According to MACE-MPA-0 (machine-learned potential), NiAgCu3 in Cm has a lowest optical phonon frequency at Γ (imaginary shown as negative) of 99.12 cm⁻¹.